* KMgUBr6 [P-31c]: r²SCAN+U average partial charge on potassium by Bader partitioning 0.87 e, average partial charge on magnesium by Bader partitioning 1.72 e, average partial charge on uranium by Bader partitioning 2.04 e, average partial charge on bromine by Bader partitioning -0.77 e
* Ba5Sb2O2 [C2/m]: r²SCAN+rVV10 average partial charge on barium by Bader partitioning 1.33 e, average partial charge on antimony by Bader partitioning -1.85 e, average partial charge on oxygen by Bader partitioning -1.47 e
* La3Re2O10 [C2/m]: r²SCAN average partial charge on lanthanum by Bader partitioning 2.23 e, average partial charge on rhenium by Bader partitioning 2.58 e, average partial charge on oxygen by Bader partitioning -1.19 e
* NaRhCl4 [C2/c]: r²SCAN+rVV10 average partial charge on sodium by Bader partitioning 0.88 e, average partial charge on rhodium by Bader partitioning 1.02 e, average partial charge on chlorine by Bader partitioning -0.48 e
* KUSbO6 [Ima2]: r²SCAN average partial charge on potassium by Bader partitioning 0.90 e, average partial charge on uranium by Bader partitioning 3.05 e, average partial charge on antimony by Bader partitioning 3.11 e, average partial charge on oxygen by Bader partitioning -1.18 e
* MgPd6Au8 [R-3]: r²SCAN average partial charge on magnesium by Bader partitioning 1.64 e, average partial charge on palladium by Bader partitioning -0.08 e, average partial charge on gold by Bader partitioning -0.14 e
* Cs3CePu2S6 [C2/m]: r²SCAN+rVV10 average partial charge on cesium by Bader partitioning 0.78 e, average partial charge on cerium by Bader partitioning 1.88 e, average partial charge on plutonium by Bader partitioning 1.84 e, average partial charge on sulfur by Bader partitioning -1.32 e
* Sc8Ge3PTe4 [R-3m]: r²SCAN average partial charge on scandium by Bader partitioning 1.61 e, average partial charge on germanium by Bader partitioning -1.93 e, average partial charge on phosphorus by Bader partitioning -1.88 e, average partial charge on tellurium by Bader partitioning -1.31 e
* Ni3RhCu [P21/m]: r²SCAN average partial charge on nickel by Bader partitioning 0.06 e, average partial charge on rhodium by Bader partitioning -0.25 e, average partial charge on copper by Bader partitioning 0.06 e
* Ba4FeTi2O10 [Cmce]: r²SCAN+U average partial charge on barium by Bader partitioning 1.60 e, average partial charge on iron by Bader partitioning 1.75 e, average partial charge on titanium by Bader partitioning 2.31 e, average partial charge on oxygen by Bader partitioning -1.28 e
* AgIrCl6 [C2]: r²SCAN+rVV10 average partial charge on silver by Bader partitioning 0.82 e, average partial charge on iridium by Bader partitioning 1.24 e, average partial charge on chlorine by Bader partitioning -0.34 e
* Mg5Pt [P-62m]: r²SCAN average partial charge on magnesium by Bader partitioning 1.35 e, average partial charge on platinum by Bader partitioning -4.62 e
* Ta3Nb4Zn [P4/mmm]: r²SCAN average partial charge on tantalum by Bader partitioning -0.07 e, average partial charge on niobium by Bader partitioning 0.23 e, average partial charge on zinc by Bader partitioning -0.71 e
* Ca2FeAlPO3 [P4/nmm]: r²SCAN average partial charge on calcium by Bader partitioning 1.55 e, average partial charge on iron by Bader partitioning 0.45 e, average partial charge on aluminum by Bader partitioning 2.57 e, average partial charge on phosphorus by Bader partitioning -1.18 e, average partial charge on oxygen by Bader partitioning -1.64 e
* Ba3Mn2O6 [I4/mmm]: r²SCAN+U average partial charge on barium by Bader partitioning 1.53 e, average partial charge on manganese by Bader partitioning 1.68 e, average partial charge on oxygen by Bader partitioning -1.33 e
* Au12In5Ga2 [C2/m]: r²SCAN average partial charge on gold by Bader partitioning -0.46 e, average partial charge on indium by Bader partitioning 0.82 e, average partial charge on gallium by Bader partitioning 0.75 e